First-principles data

| Formula | System | Functional | Remark | Quadrupole coupling C_Q of ¹¹⁵In [MHz] |
|---|---|---|---|---|
| reduced-density amorphous InGaZnO4 (ρ = 5.53 g cm⁻³) | In atom (bonded to 5 O; to 6 O without the defect; 2.39 Å from the defect) at an O vacancy (charge +2; the missing O was bonded to 3 In; nearest metals In at 2.3 Å, In at 2.4 Å, In at 3.0 Å, Ga at 3.5 Å and In at 3.6 Å) | HSE06 on r2SCAN geometries | such values missed their lab check, which had only other elements; a learned potential made the glass; includes a lasting rearrangement of the glass | -254 |